[rev-vdW-DF2] bare (110)-oriented Mo, band of the torsion of CH3 bonded to three Mo (one mode per cell) at the reacting site before the step Me* → CH2* + H* (earlier: Me is adsorbed alone), 1.1 nm² cell (remark: such values missed their lab check in r2SCAN+rVV10): harmonic normal-mode frequency = 450 cm⁻¹
[DFT-PBEsol] β-Si₃N₄(0001) surface terminated with 6.0 NH₂ and 6.0 NH per nm², band of the Si-N stretch of NH2 bonded to Si (mixed with the motion of the slab's own bonds; 5 modes per cell) at the reacting site before the step Ru(dmbd)(CO)3 → Ru(dmbd)(CO)2* + CO (dmbd = 2,3-dimethylbutadiene), 1.5 nm² cell (remark: such values missed their lab check in r2SCAN+rVV10): intensity-weighted average harmonic wavenumber = 824 cm⁻¹
[PBEsol at r2SCAN's lattice] rhombohedral LaAlO3 (space group R-3c), vacancy of La next to interstitial H, charge -2, C2 symmetry, local vibrational mode: the 2nd highest of 2, a bend or wag of H across its bond to O: mode frequency (harmonic) = 919 cm⁻¹
[DFT-PBEsol] otherwise chlorine-saturated 2×1 germanium (001) surface, band of the bend of GeH bonded to three Ge (2 modes per cell) at the reacting site after the step SiH4(g) → SiH3* + H* (at the two atoms of one dimer (bare Ge and bare Ge)), 2.6 nm² cell (remark: the product may have lower forms): intensity-weighted average harmonic wavenumber = 518 cm⁻¹
[r2SCAN+rVV10] amorphous InGaZnO₄ with a surface OH density of 6.9 nm⁻², loss peak (mostly the Si-H stretch of SiH3 bonded to O; the lower in wavenumber of 2 such) in the infrared difference spectrum (after less before, reacting groups only, field normal to the surface, 20 cm-1 line width) of the step O-H* + O-SiH3* → (O)2SiH2* + H2 (earlier: SiH3(NiPr2) binds at O-H and loses NiPr2 as HNiPr2), 1.2 nm² cell (remark: such values missed their lab check in r2SCAN+rVV10; one small patch, and a learned potential made the glass; the product may have lower forms): harmonic normal-mode frequency = 2166 cm⁻¹
[r2SCAN+rVV10] alpha-cristobalite SiO₂ (101) surface carrying 4.9 × 10¹⁴ single silanols/cm², band of the O-H stretch of weakly hydrogen-bonded OH bonded to Si (one mode per cell) at the reacting site after the step Zn-O-H* + Hf(NMe2)4 → Zn-O-Hf(NMe2)3* + HNMe2 (earlier: ZnMe2 binds at O-H and loses Me as CH4, then H2O replaces the grafted group's Me with OH, releasing CH4), 1.6 nm² cell (remark: such values missed their lab check in r2SCAN+rVV10; the product may have lower forms): harmonic normal-mode frequency = 3627 cm⁻¹, ω_harm (D in place of H) = 2642 cm⁻¹
[r2SCAN+rVV10] diamond C(111):H surface (one H per top-layer C), band of the antisymmetric C-H stretch of CH3 bonded to N (the lower in wavenumber of 2 such; 6 modes per cell) at the reacting site after the step C-H* + Hf(NMe2)4 → C-Hf(NMe2)3* + HNMe2, 0.9 nm² cell (remark: the product may have lower forms): intensity-weighted average harmonic wavenumber = 2966 cm⁻¹, 0→1 transition wavenumber (Morse oscillator estimate) = 2836 cm⁻¹, ω_harm (D in place of H) = 2195 cm⁻¹
[DFT (r2SCAN)] zincblende GaAs, nitrogen–vacancy complex (N_As–V_Ga), charge -1, C3v symmetry, local vibrational mode: the highest of 2, 2-fold degenerate (remark: the ground state's spin is unsure; the cell may be too small): mode frequency (harmonic) = 611 cm⁻¹, harmonic frequency calculated in the 64-atom host supercell with one k-point = 609 cm⁻¹, harmonic vibrational frequency with the defect's ¹⁴N replaced by ¹⁵N = 592 cm⁻¹
[rev-vdW-DF2] bare (111)-oriented Ir, band of the symmetric Ta-Cl stretch of Cl bonded to Ir and Ta (one mode per cell) at the reacting site after the step TaCl5 → TaCl4* + Cl*, 1.0 nm² cell (remark: such values missed their lab check in r2SCAN+rVV10; the product may have lower forms): harmonic normal-mode frequency = 301 cm⁻¹
[r2SCAN+rVV10] hydroxylated (-111) surface of monoclinic HfO₂ with 2.3 terminal OH/nm² and 2.3 bridging OH/nm², band of the umbrella of CH3 bonded to C (one mode per cell) at the reacting site after the step O-H* + Si(nPr)Cl3 → O-Si(nPr)Cl2* + HCl, 1.3 nm² cell (remark: such values missed their lab check in r2SCAN+rVV10; the product may have lower forms): harmonic normal-mode frequency = 1391 cm⁻¹
[rev-vdW-DF2] AlN(10-10) surface with each top-layer Al capped by one NH₂ and each top-layer N by one H, band of the scissor of NH2 bonded to Hf (2 modes per cell) at the reacting site after the step N-H* + N-Hf(NH2)3* → (N)2Hf(NH2)2* + NH3 (earlier: HfCl4 binds at N-H and loses Cl as HCl, then NH3 replaces the grafted group's Cl with NH2, releasing HCl (three times)), 0.9 nm² cell (remark: the product may have lower forms): intensity-weighted average harmonic wavenumber = 1486 cm⁻¹
[r2SCAN+rVV10] bare (111)-oriented Al, gain peak (mostly the symmetric C-H stretch of CH3 bonded to N; the higher in wavenumber of 2 such) in the infrared difference spectrum (after less before, reacting groups only, field normal to the surface, 20 cm-1 line width) of the step Hf(NMe2)4 → Hf(NMe2)3* + NMe2*, 1.1 nm² cell (remark: such values missed their lab check in r2SCAN+rVV10; the product may have lower forms): harmonic normal-mode frequency = 2937 cm⁻¹
[DFT-PBEsol] otherwise H-covered Si(110), band of the Si-Si stretch of SiH3 bonded to Si (mixed with the motion of the slab's own bonds; one mode per cell) at the reacting site after the step SiH3CH3(g) → SiH3* + CH3* (at two bonded surface atoms (bare Si and bare Si)), 1.3 nm² cell (remark: the product may have lower forms; less sure, as it couples to atoms that were held): harmonic normal-mode frequency = 444 cm⁻¹
[hybrid DFT (HSE06)] 2H-WSe₂, oxygen–oxygen complex (O_Se–O_Se), 2H polytype, at the measured lattice, charge 0, D3h symmetry, local vibrational mode: the 2nd highest of 4, shared by the defect's O and O: mode frequency (harmonic) = 512 cm⁻¹
[DFT (r2SCAN)] cubic Y₂O₃, silicon atom occupying an yttrium lattice site, charge +2, C1 but nearly C2 symmetry, local vibrational mode: the 2nd highest of 4 (remark: its lab check passed, but had no case like this): mode frequency (harmonic) = 774 cm⁻¹, harmonic LVM frequency ω with ³⁰Si instead of ²⁸Si as the defect Si atom = 765 cm⁻¹, ω_harm (¹⁶O→¹⁸O, one O at 1.69 Å from defect Si) = 771 cm⁻¹
[DFT-PBEsol] bare (111)-oriented Rh, band of the in-plane vibration of H bonded to three Rh (one mode per cell) at the reacting site before the step C5H5* + H* → CpH (earlier: CpH dissociates at a bond to H), 1.0 nm² cell (remark: such values missed their lab check in r2SCAN+rVV10): harmonic normal-mode frequency = 799 cm⁻¹
[DFT-PBEsol] hydroxylated (-111)-oriented monoclinic ZrO₂ surface with 4.5 × 10¹⁴ bridging OH/cm², band of the O-H stretch of OH bonded to Hf and two Zr (one mode per cell) at the reacting site after the step O-HfCl3* + H2O → O-HfCl2(OH)* + HCl (earlier: HfCl4 binds at O-H and loses Cl as HCl), 1.3 nm² cell (remark: such values missed their lab check in r2SCAN+rVV10; the product may have lower forms): harmonic normal-mode frequency = 3632 cm⁻¹
[DFT (r2SCAN)] molybdenite (MoS₂) (space group P6₃/mmc, #194), selenium–hydrogen complex (Se_S–Hᵢ), 2H polytype, at the measured lattice, charge 0, C1 symmetry, local vibrational mode: the 3rd highest of 3, a bend or wag of H across its bond to S: mode frequency (harmonic) = 540 cm⁻¹
[RPBE at r2SCAN's lattice] 4H-SiC (space group P6₃mc, #186), magnesium–vacancy complex (Mg_Si–V_C), 4H polytype, charge -2, Cs symmetry, local vibrational mode: the 2nd highest of 3, mostly of atoms other than the defect's Mg, in a phonon gap (remark: its lab check passed, but had no case like this): mode frequency (harmonic) = 680 cm⁻¹
[RPBE at r2SCAN's lattice] zincblende InP (space group F-43m, #216), silicon–vacancy complex (Si_In–V_P), charge +1, Cs symmetry, local vibrational mode: the 3rd highest of 5, in a phonon gap (remark: its lab check passed, but had no case like this): harmonic frequency calculated in the 64-atom host supercell with one k-point = 192 cm⁻¹
[PBEsol at r2SCAN's lattice] zincblende BN, nitrogen interstitial, charge 0, D2 but nearly D2d symmetry, local vibrational mode: the 2nd highest of 2 (remark: may lie within the host's longitudinal optical band): mode frequency (harmonic) = 1364 cm⁻¹
[r2SCAN+rVV10] fluorinated wurtzite ZnO(0001), with 5.6 bridging F per nm², band of the symmetric Zn-F stretch of F bonded to three Zn (6 modes per cell), 1.1 nm² cell (remark: such values missed their lab check in r2SCAN+rVV10; the slab has an unscreened polarization field; less sure, as it couples to atoms that were held): intensity-weighted average harmonic wavenumber = 365 cm⁻¹
[DFT (r2SCAN)] bixbyite In₂O₃ (space group Ia-3, #206), aluminum–tungsten complex (Al_In–W_In), charge +3, C1 symmetry, further mode above the host's phonon bands: the 2nd highest of 3, largest on an O with 1 W, 2 In, 4 O and 1 Al as neighbours: mode frequency (harmonic) = 696 cm⁻¹
[r2SCAN+rVV10] hydroxylated α-Al2O3(0001), with 15.3 bridging OH per nm², band of the O-H stretch of weakly hydrogen-bonded OH bonded to two Al (the highest in wavenumber of 3 such; 2 modes per cell) at the reacting site after the step Ru(dmbd)(CO)3 → Ru(dmbd)(CO)2* + CO (dmbd = 2,3-dimethylbutadiene), 1.4 nm² cell (remark: such values missed their lab check in r2SCAN+rVV10; the product may have lower forms): intensity-weighted average harmonic wavenumber = 3861 cm⁻¹, ω_harm (D in place of H) = 2810 cm⁻¹